Relaxed structures from a DFT study of the aqueous oxidation of the Ge-Si bond of GeH(SiH3)(OH)-SiH3 (a cluster model of SiGe) by HO2⁻; 3 further explicit waters, multistep oxidation

They can include metastable forms and fragments. Learned potentials proposed many of the starting structures.

An intermediate (1 Ge, 15 H, 6 O and 2 Si atoms, charge -1, singlet), relaxed in B3LYP-D4 in a continuum of water:
24
pbc="F F F"
O 1.43 0.087 0.721
Ge 0.897 -1.806 1.405
Si 1.135 -1.078 3.743
Si 0.006 0.076 -2.544
O 2.105 -1.695 -1.999
O 1.741 -0.293 -1.858
O -1.602 0.712 -3.013
O -2.565 1.722 -0.707
O -0.51 1.841 1.094
H 1.609 0.016 -0.271
H -0.664 -1.437 1.407
H 0.536 0.255 4.067
H 0.488 -2.056 4.674
H 2.56 -0.989 4.188
H -0.537 -1.006 -1.668
H 0.416 -0.378 -3.904
H 0.377 1.437 -2.051
H -1.259 1.766 0.445
H -2.199 0.047 -3.388
H -3.258 1.123 -0.391
H -2.273 1.34 -1.582
H -0.906 1.656 1.959
H 1.776 -2.101 -1.169
H 0.696 0.764 0.842
